First-principles data

We ran r2SCAN on a Zn atom (bonded to 4 O; 2.16 Å from the defect) at an O vacancy (charge +2; the missing O was bonded to 2 In and 2 Zn; nearest metals In at 2.0 Å, Zn at 2.2 Å, Zn at 2.3 Å, Ga at 3.4 Å and Ga at 3.8 Å) in a-InGaZnO4 at a low density of 5.24 g/cm³ (remark: such values missed their lab check; a learned potential made the glass; includes a lasting rearrangement of the glass) and found that its ⁶⁷Zn NQCC (C_Q) is 38.6 MHz and its EFG asymmetry parameter η is 0.67.
We ran r2SCAN on a Zn atom (bonded to 4 O; 3.73 Å from the defect) at interstitial H (charge -1; as a hydroxyl; nearest metals Zn at 2.2 Å, Zn at 2.3 Å, In at 2.5 Å, In at 2.6 Å and In at 2.6 Å) in amorphous indium zinc oxide with an atomic In:Zn ratio of 1:3 (remark: such values missed their lab check; a learned potential made the glass; it may ionize in a larger cell; metals trap two of the electrons, and in HSE06 such forms are almost never as stable as charge +1; includes a lasting rearrangement of the glass) and found that its ⁶⁷Zn NQCC (C_Q) is 20.4 MHz and its EFG asymmetry parameter η is 0.78.
We ran HSE06 on r²SCAN geometries on a Zn atom (bonded to 5 O; 3.33 Å from the defect) at interstitial H (charge +1; as a hydroxyl; nearest metals In at 2.5 Å, In at 2.6 Å, Zn at 2.7 Å, In at 2.8 Å and Zn at 2.8 Å) in non-crystalline In–Ga–Zn oxide with [In]:[Ga]:[Zn] = 1:1:2 (remark: such values missed their lab check; a learned potential made the glass) and found that its ⁶⁷Zn NQCC (C_Q) is -6.1 MHz.